formula; system; theory; remark; result
an O vacancy near the interface of orthorhombic Hf0.5Zr0.5O2(100) on amorphous Al2O3; 5.9 Å into the orthorhombic Hf0.5Zr0.5O2 from interface 1, at a site bonded to 1 Hf + 2 Zr; HISS; "one site in one model; a metastable level in HSE06; the same calculation in HSE06 missed its lab check"; "Et − EV (+1/0, o-Hf0.5Zr0.5O2) 4.79 eV; Et − EV (0/-1, o-Hf0.5Zr0.5O2) 5.84 eV; Et − EV (-1/-2, o-Hf0.5Zr0.5O2) 5.78 eV"
(V_O + H) near the interface of amorphous SiO2 with overlying orthorhombic Hf0.5Zr0.5O2(100); orthorhombic Hf0.5Zr0.5O2 side, distance to interface 1 = 3.0 Å; r2SCAN meta-GGA; "one site in one model; a metastable level in HSE06; the passivant doesn't stay bonded at the defect; a nearby site is lower; a lower state of another sort isn't counted; the same calculation in HSE06 missed its lab check"; Et − EV (+2/+1, o-Hf0.5Zr0.5O2) 0.58 eV